CaPd2Au in R-3m | r²SCAN | color coordinate L* 81 | a* 1 | b* value 6 | chroma in the CIE L*a*b* colour space 6